Simulation summary

PET-OMAD-S (machine-learned potential) gives MgCd2ZnTe3S in Cm, No. 8 a heat of formation of -0.56 eV/atom.

HSE06+D3(BJ) predicts that As substituting for O (3-fold site) in orthorhombic CuGeO3 in Pmma (1 in 18) (remark: not the ground state) has a calculated energy gap between occupied and unoccupied states of 1.337 eV, a net μ_spin per cell of 3 Bohr magnetons and a highest spin moment of any atom of 0.766 Bohr magnetons.